Within r2SCAN meta-GGA, gallium on the technetium site in SrTcO3 in C2/m (1-in-6 replacement) is found to have an energy of substitution of 1.78 eV. Si substituting for O in BaWO4 in C2/c (1 in 16) was studied in WC, where its calculated maximum gap around the Fermi energy equals 1.800 eV and its calculated gap between the highest occupied and lowest unoccupied levels equals 1.077 eV. A substitutional Mn impurity at the vanadium site (Mn(V)) in V2MoB6 in P6/mmm (1-in-6 replacement) was studied in MACE-MPA-0 (machine-learned potential), where its energy of substitution equals 1.21 eV. Within HSE06 hybrid DFT, a neutral Cu monovacancy (V(Cu)) in ZrCuGa in Imm2 (24-atom host supercell) is found to have a DOS within ~0.4 eV of E_F of 0.507 states/eV per atom. A two-dimensional structure of YHBrI in R3m (3 layers thick) was studied in HSE06+D3, where its cleavage energy equals 0.18 J/m^2. RuZnCd5 in Immm was studied in HSE06 hybrid DFT, where its calculated band gap equals 0.00 eV. A (10-10) slab of Ti2Ge in P-62m (17.9 Å thick) was studied in r2SCAN+SOC, where its electron work function equals 3.96 eV. A (110) slab of SrCa2Au in P4mm (8.0 Å thick) was studied in r2SCAN meta-GGA, where its DOS within ~0.2 eV of E_F equals 0.903 states/eV per atom. Within DFT-LDA, a two-dimensional structure of Ti2PSe2 in R-3m (1L nanosheet) is found to have an electron work function of 5.52 eV. Within HSE12s, the (110) surface of BaMgGe in P213 (15.3 Å film) is found to have a calculated band gap of 0.41 eV. Within DFT (PBEsol), a (101) slab of TlSe-type TlInTe2 in I4/mcm (5.4 Å thick) is found to have an avg. NN distance r_NN of 2.898 angstrom, an extent of the slab's atomic coordinates along the surface normal of 3.409 angstrom and a minimum atomic pair distance r_min of 2.788 angstrom. Within DFT (PBEsol), Sr2IrGaO6 in C2/m is found to have a DOS within ~0.4 eV of E_F of 0.483 states/eV per atom, a spin polarisation in the vicinity of the Fermi level of -22.23 % and a largest local spin magnetic moment μ_spin of 0.834 μB. Hf4CoAg in P4/mmm was studied in r2SCAN meta-GGA (remark: doubtful), where its cell volume per atom equals 19.1 Å3/atom. Within r2SCAN+rVV10, a neutral W antisite on the Se site (W(Se)) (site 1 of 3) in ordered W0.25Mo0.75Se1.5Te0.5 in Imm2 (24-atom host supercell) is found to have a total magnetization of the cell of 2 μB and a largest local spin magnetic moment μ_spin of 1.145 μB. A (11-20) slab of Ti3MoAl2 in P-3m1 (8.9 Å thick) was studied in HSE06 hybrid DFT (remark: doubtful: it includes the strain energy of another functional's geometry), where its γ_surf equals 2.40 J/m^2. A substitutional Li impurity at the Mg site (Li(Mg)) in Mg2Ga in P63/mmc (1-in-36 replacement) was studied in r2SCAN meta-GGA, where its cell length a equals 3.143 angstrom, its lattice parameter c equals 14.17 angstrom, its average bond length at the dopant site (12 nearest neighbors) equals 3.049 angstrom and its volumetric strain based on volume per atom equals -0.425 %. Hf4TiW in Amm2 was studied in HSE06 hybrid DFT, where its DOS within ~0.4 eV of E_F equals 0.817 states/eV per atom and its Ti5W–Hf5W mixing energy (Cmmm endmembers as reference) equals 44.48 meV atom⁻¹. Within r2SCAN meta-GGA, a (10-10) slab of LiInSe2 in R-3m (5.6 Å thick) is found to have a valence band maximum below the vacuum level of 4.99 eV. Within PET-OMat-S (machine-learned potential), a neutral Al monovacancy (V(Al)) (site 3 of 3) in SrGa2Al6 in P4/mmm (supercell size: 36 atoms, reference: pure elements) is found to have a formation energy of 0.70 eV. Within r2SCAN meta-GGA, a neutral Ge vacancy (next to 5 Ge and 5 Mo) in TaMo3Ge7Si in Pm (24-atom cell) is found to have a DOS within ~0.4 eV of E_F of 0.442 states/eV per atom. A substitutional Sn impurity at the Sb site (Sn(Sb)) (site 1 of 3) in Ga7As4Sb3 in P1 (1-in-6 replacement) was studied in optB88-vdW (remark: doubtful: it includes the strain energy of another functional's geometry), where its energy of substitution equals 0.58 eV. CaMgF4 in P4/mmm was studied in rSCAN, where its harmonic mean of the directional hole effective masses equals 1.960 m_0. Within PET-OMat-S (machine-learned potential), ScNiCu in Cmcm is found to have a lowest zone-centre optic mode frequency (negative when imaginary) of 105.0 1/cm. A slab model of the (100) surface of CaZn2GaAl (~10 Å thick ({100} of the parent tetragonal lattice)) was studied in HSE06 hybrid DFT, where its calculated band gap equals 0.00 eV.